Computed values

We ran binary-encounter-Bethe (BEB) theory on G0W0 levels//ωB97X-D3(BJ) on gaseous SnH2(NMe2)2 (name: bis(dimethylamido)dihydridotin) (remark: not checked against measurements) and found that its electron-impact ionization rate coefficient (Maxwellian electrons, kT = 2 eV) is 8.5e-16 m³/s, its electron-impact ionization rate coefficient (Maxwellian electrons, kT = 3 eV) is 5.7e-15 m³/s, its electron-impact ionization rate coefficient (Maxwellian electrons, kT = 5 eV) is 3.3e-14 m³/s and its electron-impact ionization rate coefficient (Maxwellian electrons, kT = 10 eV) is 1.6e-13 m³/s.